Ta3Mo (001) surface (P4/nmm), 13.0 Å film by MACE-MPA-0 (machine-learned potential) => surface energy 2.92 J/m2
Hf3TaSb4 (R3) by r2SCAN meta-GGA => formation energy -0.46 eV/atom
SiO2 (P1) by HSE06 hybrid DFT => theoretical widest gap near the Fermi level 7.548 eV, theoretical gap between filled and empty levels 7.548 eV; vs experimental value: SiO2 (phase not stated): band gap 9.0 eV (indirect)
La2Pd6Al (P-3m1) by DFT (PBEsol) => volume 18.4 Å³/atom
W (Pm-3n) by optB86b-vdW => density of states within about 0.4 eV of the Fermi level 0.434 states/eV per atom
In3Al3P4Sb2 (P1), neutral Sb self-interstitial (Sb_i), 48-atom cell, from the pure elements by DFT (PBEsol) (remark: doubtful) => formation energy 2.39 eV
Y2Pt5Cu5 (Pmmm), neutral H interstitial (H_i), 24-atom cell by r²SCAN+rVV10 => density of states within about 0.4 eV of the Fermi level 0.344 states/eV per atom
Fe3RhCo2 (P4/mmm) by DFT (PBEsol) => transverse speed of sound in a polycrystal 3.116 km/s, elastic Debye temperature 458.2 K